Calculated properties

Within r2SCAN, Ga substituting for Cu (site 2 of 2) in SrCaCu2F8 (I-4) (1 in 8) is found to have a ⟨d_NN⟩ (dopant site, 4-fold coordination) of 1.795 Å and a ΔV/V (per-atom volumes) of -0.933 %.
Within r2SCAN, Sb substituting for Te in AgInTe2 (I-42d) (1 in 16) is found to have a ⟨d_NN⟩ (dopant site, 4-fold coordination) of 2.765 Å and a ΔV/V (per-atom volumes) of -0.307 %.
Within HSE06, sulfur-site selenium (next to 4 Bi) in Bi2CuCsS4 (P21/m, monoclinic) (1 out of 16) is found to have a ⟨d_NN⟩ (dopant site, 4-fold coordination) of 2.995 Å.
Within r2SCAN, zinc-site mercury (site 1 of 3) in Zn4Ag3PdSr2 (P-4m2, tetragonal) (x_Hg = 25%) (remark: doubtful: a reported test of magnetic order or of stability may not show what is said of it) is found to have a ⟨d_NN⟩ (dopant site, 4-fold coordination) of 2.762 Å.